| crystal | system | functional | remark | vertical CTL from q = 0 to q = -1 with respect to the Al0.25Ga0.75N VBM [eV] | lattice relaxation energy following the vertical 0 → -1 transition [eV] | ΔQ (0/-1) [amu^½ Å] |
|---|---|---|---|---|---|---|
| near-interface H interstitial at Al2O3 on Al0.25Ga0.75N(0001) | 3.8 Å from interface 1 into the amorphous Al2O3 layer, Ga-polar Al0.25Ga0.75N(0001) in contact with a-Al2O3, +1 charge state bonded to 1 O, -1 charge state bonded to 2 Al | HSE06 | one site in one model; a metastable level; this method missed its lab check; includes rebonding | 4.22 | 2.79 | 6.2 |